DFT results

compound; symmetry; case; functional; mean distance to the nearest neighbour [Å]; height between the outermost atoms [Å]; mean spacing of the layers [Å]
Zr2TaSe6; R-3; atomically thin sheet, 2 layers; r2SCAN+D3(BJ); 2.621; 9.408; 6.209